Computed values

We ran r2SCAN on a P substitutional on C (site 6 of 6) in MoSi₅C₆ (space group Cm, #8) (on 1 of 18 sublattice sites) and found that its lattice constant a is 10.51 Å, its lattice constant b is 3.089 Å, its lattice constant c is 9.084 Å, its mean distance from the doped site to its 4 nearest neighbours is 2.280 Å and its change in volume per atom is 2.737 %.
When ZnBi (space group Pbca, #61) is calculated with r2SCAN+D3(BJ), the density of states within about 0.4 eV of the Fermi level is 0.090 states/eV per atom.
We ran PBE on the (100) GaAl₅ surface (space group C2/m, #12) (18.1 Å thick film) (remark: doubtful: it includes the strain energy of another functional's geometry) and found that its surface energy is 0.92 J/m².
When the (111) L12-ordered Fe₃Pt surface (10.6 Å thick film) is calculated with PBEsol, the net moment is 2.12 μB per atom.
We ran MACE-MPA-0 (machine-learned potential) on HfTi₂N₃ (space group C2/c, #15) and found that its energy of formation is -1.78 eV per atom.
When W2MoS4Se2 (space group Cm) is calculated with MACE-MPA-0+D3(BJ) (machine-learned potential), the energy of formation is -0.84 eV per atom.
When Co₄Pd (space group Immm, #71) is calculated with PBE, the lattice constant a is 2.586 Å, the lattice constant b is 3.532 Å, the lattice constant c is 13.02 Å, the density is 9.556 g/cm³, the mean distance to the nearest neighbour is 2.440 Å and the shortest distance between two atoms is 2.404 Å.
We ran HSE06@PBE on a nanosheet of As₂Sb₂SeS₅ and found that its computed band gap is 0.84 eV.